Computed values

Cr5Ge3C (P63/mcm) / r²SCAN / density of states within about 0.4 eV of the Fermi energy: 0.646 states/eV per atom / spin polarization around the Fermi energy: 21.48 % / maximum spin magnetic moment on a single atom: 2.260 Bohr magnetons
VCo (Pm$\bar{3}$m) / HSE / density of states within about 0.2 eV of the Fermi energy: 0.268 states/eV per atom / spin polarization around the Fermi energy: 60.98 % / maximum spin magnetic moment on a single atom: 1.798 Bohr magnetons
Sc$_{5}$SnSe$_{4}$ (I4/m) / GGA-PBEsol / ΔH$_{f}$: -1.5 eV atom⁻¹
TaPtS$_{4}$ (P2/m) / GGA-PBEsol (remark: doubtful: it includes the strain energy of another functional's geometry) / ΔH$_{f}$: -0.7 eV atom⁻¹